Calculated properties

| Crystal | System | Method | Remark | Quadrupole coupling C_Q of ¹⁷O [MHz] |
|---|---|---|---|---|
| amorphous form of InGaZnO4 | O atom (bonded to 2 In, 1 Ga and 1 Zn; 3.31 Å from the defect) at an O vacancy holding two H (charge 0; as two H on metals; the missing O was bonded to 3 In and 1 Ga; nearest metals Ga at 1.7 Å, In at 2.1 Å, In at 2.3 Å, In at 2.6 Å and Zn at 3.4 Å) | LAK on r2SCAN geometries | such values missed their lab check; a learned potential made the glass | 2.14 |